Calculated properties

La8RuRhPt2 in P2/m by r2SCAN → Ru-site Vzz 8.09 ×10²¹ V/m²
bismuth telluride/In2Se3-oct vdW heterojunction by HSE06 with a spin-orbit shift → theoretical Eg(In2Se3-oct) 1.504 eV, theoretical Eg(Bi2Te3) 0.439 eV
Pr3AsS5Cl2 in Cc by r2SCAN → √⟨u²⟩ per Cartesian component for Pr at 0 K 0.037 Å, √⟨u²⟩ per Cartesian component for As at 0 K 0.043 Å, √⟨u²⟩ per Cartesian component for S at 0 K 0.052 Å, √⟨u²⟩ per Cartesian component for Cl at 0 K 0.063 Å
Sr2Zn2Sb2O in P63/mmc, holes by r²SCAN + spin-orbit coupling (remark: The undoped crystal's own electrons and holes change the coefficient by 10 μV/K or more up to 10¹⁸ per cm³ at 900 K, and the second set's often at heavier doping and lower temperature too. Those values hang on the gap, and on giving electrons and holes the same relaxation time. r2SCAN usually makes a gap too narrow. HSE06 gives these bands a gap of 0.94 eV) → (S²σ/τ)_max at T = 600 K subject to abs(S) ≥ 100 μV/K 6.9 ×10¹⁰ W/(m K² s)
BaZn2(BO3)2 in P2_12_12_1 by r2SCAN → Fröhlich polaron coupling constant for holes 21.3
SrFe2P4 in I4/mmm by r2SCAN → Curie–Weiss θ -88 K
Mg3Pd2Au in P4/mmm by r2SCAN → Au-site Vzz -1.14 ×10²¹ V/m², asymmetry parameter η of the Au EFG tensor 0.00
Y3Ni3Ir in Cmcm by r2SCAN → Ir-site Vzz 16.3 ×10²¹ V/m², asymmetry parameter η of the Ir EFG tensor 0.31, unsigned quadrupole coupling constant (QCC) of Ir 322 MHz, highest pure quadrupole resonance frequency of iridium 164 MHz